r2SCAN predicts that the Mg-Pt-Cu-In compound MgPtCuIn (space group F-43m) has an absorptive part of the interband relative permittivity at 3 eV of 13 and an absorptive part of the interband relative permittivity at 5 eV of 6.0.
r2SCAN gives chromium manganese gold nitride (Cr2MnAuN) (space group Pmm2) a mean atoms-in-molecules (AIM) charge on Cr of 1.05 e, a mean atoms-in-molecules (AIM) charge on Mn of 1.02 e, a mean atoms-in-molecules (AIM) charge on Au of -1.41 e and a mean atoms-in-molecules (AIM) charge on N of -1.70 e.
r2SCAN predicts that lanthanum rhodium platinum antimonide (La2RhPt3Sb4) (space group P-4m2) has a lightness in the CIE L*a*b* color space of 76, a CIE a* of -3, a b* of 5 and a CIELAB chroma of 6.
r²SCAN+U predicts that ytterbium copper molybdenum oxide (YbCu2Mo3O12) (space group P21/m) has a Mo 4d orbital occupancy per atom of 3.4, an occupied Mo 4d band center relative to the Fermi level of -5.98 eV, an O 2p orbital occupancy per atom of 4.8 and an occupied O 2p band center relative to the Fermi level of -4.48 eV.
r2SCAN gives Sc4MnRh5 (space group P4/mmm) a Sc 3d orbital occupancy per atom of 1.8, an occupied Sc 3d band center relative to the Fermi level of -2.56 eV, a Mn 3d orbital occupancy per atom of 5.5, an occupied Mn 3d band center relative to the Fermi level of -2.73 eV, a Rh 4d orbital occupancy per atom of 8.4 and an occupied Rh 4d band center relative to the Fermi level of -2.69 eV.
r²SCAN+rVV10 shifted to the HSE06 gap gives Ra(OH)Cl·2H2O (space group P4/nmm) a long-wavelength refractive index of 1.65, a clamped-ion dielectric permittivity ε(∞) of 2.73, a real part of the complex refractive index at 589 nm of 1.67, a Δn (long-wavelength limit) of 0.020, a birefringence Δn at 589 nm of 0.022 and a reciprocal dispersive power of 61.
r2SCAN predicts that sodium yttrium boride (NaYB12) (space group Fm-3m) has a 4d-projected local density of states at the Fermi level per eV per yttrium atom of 0.13 and a 2p-projected local density of states at the Fermi level per eV per boron atom of 0.037.
r2SCAN gives BaAu3As (space group I4mm) a magnitude of e²qQ/h at the As site of 55.2 MHz and a highest As NQR frequency of 27.6 MHz.
r2SCAN gives the Ti-V-Mn compound Ti5VMn4 (space group P4/mmm) an absorptive part of the interband relative permittivity at 3 eV of 19 and an absorptive part of the interband relative permittivity at 5 eV of 8.6.
r2SCAN predicts that lead indium tantalate (Pb2InTaO6) (space group C2/m) has a Pb 6s orbital occupancy per atom of 1.9, a normalized first moment of the occupied Pb 6s projected density of states about the VBM of -5.59 eV, a Pb 6p orbital occupancy per atom of 0.8, a normalized first moment of the occupied Pb 6p projected density of states about the VBM of -3.16 eV, an In 5s orbital occupancy per atom of 0.5 and a normalized first moment of the occupied In 5s projected density of states about the VBM of -5.75 eV.
r2SCAN gives La3Rh2 (space group R-3c) a mean atoms-in-molecules (AIM) charge on La of 1.14 e and a mean atoms-in-molecules (AIM) charge on Rh of -1.71 e.
HSE06 predicts that C8H10Cl2MnN4O2 (space group C2/c) has a theoretical bandgap energy of 2.8 eV.
r2SCAN predicts that the Sr-Ta-Ir-Al compound SrTaIr2Al (space group I-4m2) has a 4d-projected local density of states at the Fermi level per eV per strontium atom of 0.43, a 5d-projected local density of states at the Fermi level per eV per tantalum atom of 0.90, a 5d-projected local density of states at the Fermi level per eV per iridium atom of 0.39 and a 3p-projected local density of states at the Fermi level per eV per aluminum atom of 0.54.
r²SCAN+U gives magnesium indium neptunium bromide (MgInNpBr6) (space group P-31c) an E_f of -1.6 eV/atom.
r2SCAN gives lanthanum iron carbide (La2FeC2) (space group Pnma) a La 5d orbital occupancy per atom of 2.1, a La 4f orbital occupancy per atom of 0.2, an occupied La 4f band center relative to the Fermi level of -1.93 eV, a Fe 3d orbital occupancy per atom of 6.7, an occupied Fe 3d band center relative to the Fermi level of -2.84 eV and a C 2p orbital occupancy per atom of 3.2.
r²SCAN+U predicts that NiV2O4(SeO3)2 (space group P-1) has a formation energy relative to the convex hull of 0.0 meV/atom and a ρ of 4.43 g cm⁻³.
HSE06 gives cesium neodymium cadmium telluride (CsNdCdTe3) (space group Cmcm) (remark: 4f levels left out) a theoretical bandgap energy of 2.1 eV.
r2SCAN gives V2MoFe (space group P4/mmm) a resistivity–mean free path product along the worst axis of 8.92 ×10⁻¹⁶ Ω m² and a spin polarisation of the current of -19 %.
r²SCAN+rVV10 gives Fr5ClF4 (space group C2/m) an E(VB) − E(VB−1) of 0.00 eV.
r2SCAN gives the La-Ru-Ga compound LaRuGa (space group C2/m) an average interband ε₂ between 800 and 2500 nm of 33.
r²SCAN+U predicts that Tl2WF6 (space group P21/c) has a formation energy relative to the convex hull of 0.0 meV/atom and a ρ of 6.88 g cm⁻³.
r²SCAN+U gives lithium calcium manganese chloride (Li2CaMnCl6) (space group R3) a volume of 22 Å³/atom.
r2SCAN predicts that the V-Ni-Rh compound V2NiRh9 (space group P4/mmm) has a highest spin moment in any atom-centred sphere of 0.70 μB.
r2SCAN gives SrLaPd2As2 (space group P-3m1) a shear modulus μ of 36.8 GPa, a Young modulus of 96.0 GPa, a Poisson ratio (ν) of 0.31, a ρ of 7.06 g cm⁻³, a hydrostatic bulk modulus of 78.6 GPa and a universal elastic anisotropy index of 0.40.
r²SCAN+U+rVV10 predicts that Ag5MnCl8 (space group I-4) has a density of states at the Fermi energy of 0.53 per eV per atom.
r2SCAN gives the Zr-Pd-In compound Zr3Pd4In2 (space group P-3m1) a mean atoms-in-molecules (AIM) charge on Zr of 1.45 e, a mean atoms-in-molecules (AIM) charge on Pd of -1.10 e and a mean atoms-in-molecules (AIM) charge on In of 0.02 e.
r²SCAN shifted to the HSE06 gap predicts that CeClF3 (space group C2/m) has a refractive index along the b axis at 589 nm of 1.86, a n(589 nm) at 7° from c of 2.04 and a refractive index (589 nm, nearly ⊥ bc plane) of 2.42.
r2SCAN predicts that the La-Ag-Ga compound La2AgGa7 (space group P-4m2) has a 11 component of the elastic stiffness tensor in Voigt notation of 115 GPa, a 12 component of the elastic stiffness tensor in Voigt notation of 54.8 GPa, a 13 component of the elastic stiffness tensor in Voigt notation of 55.7 GPa, a 33 component of the elastic stiffness tensor in Voigt notation of 137 GPa, a 44 component of the elastic stiffness tensor in Voigt notation of 45.3 GPa and a 66 component of the elastic stiffness tensor in Voigt notation of 43.4 GPa.
r²SCAN+rVV10 gives lanthanum gallium chloride (La10Ga5Cl4) (space group I4/mcm) a μ_0M_s of 0.004 T and a spin polarization of the density of states at the Fermi level of -9 %.
r2SCAN predicts that Fe2RuGe (space group F-43m) has a Ge 4p orbital occupancy per atom of 3.1 and an occupied Ge 4p band center relative to the Fermi level of -4.71 eV.
r2SCAN predicts that calcium iridium copper germanide (Ca2Ir4CuGe3) (space group P-4m2) has a Ge 4p orbital occupancy per atom of 3.0 and an occupied Ge 4p band center relative to the Fermi level of -4.16 eV.
r²SCAN+rVV10 gives LiCmPo2 (space group R-3m) a theoretical minimum direct band gap of 1.42 eV.